Computed values

| Formula | Symmetry | Case | Functional | Remark | Result |
|---|---|---|---|---|---|
| clean (110) surface of molybdenum | - | band of the twist of NH2 bonded to Mo and N (mixed with the rock of NH2 bonded to Mo and N; one mode per cell) at the reacting site after the step N2H4 → NHNH2* + H* (N2H4 dissociates at a bond to H), simulation cell of 1.1 nm² | PBEsol | such values missed their lab check in r2SCAN+rVV10; the product may have lower forms | harmonic frequency 1185 cm⁻¹ |
| hydroxylated hexagonal La2O3(0001), with 10.0 OH per nm² | - | band of the O-H stretch of OH bonded to Hf and La (one mode per cell) at the reacting site after the step O-H* + O-HfCl3* → (O)2HfCl2* + HCl (earlier: HfCl4 binds at O-H and loses Cl as HCl), 1.2 nm² cell | rev-vdW-DF2 | such values missed their lab check in r2SCAN+rVV10; one of several forms of this termination; the product may have lower forms | harmonic frequency 3677 cm⁻¹ |
| TiN(111):O (full layer at next-N sites) with H on 1 in 3 O | - | band of the antisymmetric Ti-O stretch of O bonded to three Ti (16 modes per cell), simulation cell of 0.9 nm² | r²SCAN+rVV10 | such values missed their lab check in r2SCAN+rVV10; an idealized termination | intensity-weighted ⟨ν̃_harm⟩ 414 cm⁻¹; harmonic wavenumber with deuterium substituted for hydrogen 409 cm⁻¹ |
| (101)-oriented alpha-cristobalite SiO<sub>2</sub> with 4.9 Q3 Si-OH surface sites per nm² | - | band of the torsion of OH bonded to Ta (the lower in wavenumber of 2 such; one mode per cell) at the reacting site before the step Ta-O-H* + HfCl4 → Ta-O-HfCl3* + HCl (earlier: TaCl5 binds at O-H and loses Cl as HCl, then H2O replaces the grafted group's Cl with OH, releasing HCl (four times)), simulation cell of 1.6 nm² | PBEsol | such values missed their lab check in r2SCAN+rVV10; less sure, as it couples to atoms that were held | harmonic frequency 477 cm⁻¹ |
| HfO2 | Pca21 | Si on Hf's site next to Ta on Hf's site, charge +1, C1 symmetry, local vibrational mode: the 2nd highest of 3, mainly a stretch of O-Si | HSE06 at r²SCAN's lattice | its lab check passed, but had no case like this; the structure may be metastable in r2SCAN | harmonic vibrational frequency 889 cm⁻¹ |
| a-InGaZnO<sub>4</sub> surface at a coverage of 6.9 OH/nm² | - | band of the Ga-O stretch of O bonded to Ga and W (mixed with the W-O stretch of O bonded to Ga and W; one mode per cell) at the reacting site after the step O-WF5* + H2O → O-WF4(OH)* + HF (earlier: WF6 binds at O-H and loses F as HF), simulation cell of 1.2 nm² | rev-vdW-DF2 | such values missed their lab check in r2SCAN+rVV10; one small patch, and a learned potential made the glass; the product may have lower forms; less sure, as it couples to atoms that were held | harmonic frequency 440 cm⁻¹ |
| clean (0001) surface of ruthenium | - | band of the symmetric Ru-Al stretch of Al bonded to two C and three Ru (mixed with the motion of the slab's own bonds; one mode per cell) at the reacting site after the step AlMe3 → AlMe2* + Me*, simulation cell of 1.0 nm² | r²SCAN+rVV10 | such values missed their lab check in r2SCAN+rVV10; the product may have lower forms | harmonic frequency 301 cm⁻¹; harmonic wavenumber with deuterium substituted for hydrogen 284 cm⁻¹ |
| C | No. 227 | C self-interstitial, charge -1, D2 but nearly D2d symmetry, local vibrational mode: the 2nd highest of 2 | r²SCAN | - | harmonic vibrational frequency 1593 cm⁻¹; harmonic frequency with ¹³C substituted for ¹²C at the defect C atom 1557 cm⁻¹ |
| cuprite Cu<sub>2</sub>O | - | Zn–H defect pair (Zn<sub>Cu</sub>–H<sub>i</sub>), charge 0, C1 but nearly Cs symmetry, local vibrational mode: the 3rd highest of 3, in a phonon gap | r²SCAN | its lab check passed, but had no case like this; the structure may be metastable in r2SCAN; may lie within the host's longitudinal optical band | harmonic vibrational frequency 374 cm⁻¹ |
| Si(110) covered with hydrogen except at the reacting site | - | band of the antisymmetric deformation of GeH3 bonded to Ge (2 modes per cell) at the reacting site after the step Ge2H6(g) → Ge2H5* + H* (at two bonded surface atoms (bare Si and bare Si)), simulation cell of 1.3 nm² | PBEsol | the product may have lower forms | intensity-weighted ⟨ν̃_harm⟩ 848 cm⁻¹ |
| 4H-SiC | - | Ti–N defect pair (Ti<sub>Si</sub>–N<sub>i</sub>), 4H polytype, charge 0, Cs symmetry, local vibrational mode: the highest of 2, mainly a stretch of C-N | HSE06 at r²SCAN's lattice | - | harmonic vibrational frequency 1453 cm⁻¹ |
| β-Si<sub>3</sub>N<sub>4</sub>(0001) with 6.0 NH<sub>2</sub>/nm² and 6.0 NH/nm² | - | band of the C-C stretch of CH bonded to two C and Hf (the lower in wavenumber of 2 such; one mode per cell) at the reacting site after the step N-H* + HfCp(NMe2)3 → N-Hf(C5H5)(NMe2)2* + HNMe2, simulation cell of 1.5 nm² | rev-vdW-DF2 | such values missed their lab check in r2SCAN+rVV10; the product may have lower forms | harmonic frequency 1127 cm⁻¹ |
| HfZrO<sub>4</sub> | No. 7 | La–H defect pair (La<sub>Hf</sub>–H<sub>i</sub>), polar orthorhombic phase, Hf and Zr in alternate (001) planes, charge -2, C1 symmetry, local vibrational mode: the highest of 3 | RPBE at r²SCAN's lattice | - | harmonic vibrational frequency 1461 cm⁻¹ |
| cubic Y<sub>2</sub>O<sub>3</sub> | No. 206 | O self-interstitial, charge 0, C1 symmetry, local vibrational mode: the only one, mainly a stretch of O-O | RPBE at r²SCAN's lattice | its lab check passed, but had no case like this | harmonic vibrational frequency 879 cm⁻¹ |
| cubic In<sub>2</sub>O<sub>3</sub> | - | Ga–N defect pair (Ga<sub>In</sub>–N<sub>O</sub>), charge +2, C1 symmetry, local vibrational mode: the highest of 2, mainly a stretch of O-N | r²SCAN | its lab check passed, but had no case like this | harmonic vibrational frequency 1051 cm⁻¹; harmonic vibrational frequency with the defect's ¹⁴N replaced by ¹⁵N 1033 cm⁻¹; ¹⁸O-labelled mode wavenumber in the harmonic approximation (label replacing one ¹⁶O at 1.37 Å from the N of the defect) 1023 cm⁻¹ |
| zincblende InP | - | O–Si defect pair (O<sub>P</sub>–Si<sub>In</sub>), charge 0, Cs symmetry, local vibrational mode: the 3rd highest of 8 | PBEsol at r²SCAN's lattice | - | harmonic vibrational frequency (64-site supercell, single k-point) 385 cm⁻¹ |
| anatase TiO<sub>2</sub> | - | Y–H defect pair (Y<sub>Ti</sub>–H<sub>i</sub>), charge 0, C1 but nearly Cs symmetry, local vibrational mode: the 2nd highest of 2, a bend or wag of H across its bond to O | RPBE at r²SCAN's lattice | - | harmonic vibrational frequency 914 cm⁻¹ |
| clean (111) surface of rhodium | - | band of the antisymmetric C-H stretch of CH3 bonded to N (2 modes per cell) at the reacting site before the step NMe2* + H* → HNMe2 (earlier: HNMe2 dissociates at a bond to H), simulation cell of 1.0 nm² | r²SCAN+rVV10 | such values missed their lab check in r2SCAN+rVV10 | intensity-weighted ⟨ν̃_harm⟩ 3047 cm⁻¹; Morse-estimated fundamental ν<sub>01</sub> 2899 cm⁻¹; harmonic wavenumber with deuterium substituted for hydrogen 2259 cm⁻¹ |
| bare Ir(111) | - | band of the skeletal bend at C bonded to Co, Ir and O (mixed with the symmetric Co-C stretch of CH bonded to two C and Co; skeletal bend at Ir bonded to C, Co and 9 Ir; the 3rd highest in wavenumber of 3 such; one mode per cell) at the reacting site after the step CoCp(CO)2 → Co(C5H5)(CO)* + CO*, 1.0 nm² cell | PBEsol | such values missed their lab check in r2SCAN+rVV10; the product may have lower forms | harmonic frequency 416 cm⁻¹ |
| (3 OH + H<sub>2</sub>O)/AlN(0001) with one adsorbate atop every surface Al | - | band of the torsion of OH2 bonded to Al (mixed with the Al-O stretch of OH bonded to Al; one mode per cell), simulation cell of 1.0 nm² | PBEsol | the slab has an unscreened polarization field | harmonic frequency 799 cm⁻¹ |
| zinc-blende ZnS(110) with 1 ML of H<sub>2</sub>S (one per surface Zn), one-third dissociated into SH and H | - | band of the S-H stretch of hydrogen-bonded SH2 bonded to Zn (the higher in wavenumber of 2 such; one mode per cell), simulation cell of 1.2 nm² | rev-vdW-DF2 | - | harmonic frequency 2164 cm⁻¹ |
| hydrogen-terminated germanium (100)-(2×1) with one hydrogen atom at each end of every dimer | - | loss peak (mostly the Ge-H stretch of GeH bonded to three Ge) in the infrared difference spectrum (after less before, reacting groups only, field normal to the surface, 20 cm-1 line width) of the step Ge-H* + Hf(NEtMe)4 → Ge-NEtMe* + HfH(NEtMe)3, simulation cell of 1.3 nm² | r²SCAN+rVV10 | the product may have lower forms | harmonic frequency 2057 cm⁻¹ |
| ZB GaAs | - | As–N defect pair (As<sub>Ga</sub>–N<sub>As</sub>), charge 0, C3v symmetry, local vibrational mode: the 2nd highest of 2 | HSE06 at r²SCAN's lattice | may lie within the host's longitudinal optical band | harmonic vibrational frequency (64-site supercell, single k-point) 306 cm⁻¹ |
| W(110), with half a layer of O in threefold hollows (2×1) | - | band of the rock of CH3 bonded to N (the 2nd highest in wavenumber of 3 such; one mode per cell) at the reacting site after the step SiMe3(NMe2) → SiMe3* + NMe2*, 1.1 nm² cell | r²SCAN+rVV10 | such values missed their lab check in r2SCAN+rVV10; the product may have lower forms | harmonic frequency 1147 cm⁻¹; harmonic wavenumber with deuterium substituted for hydrogen 928 cm⁻¹ |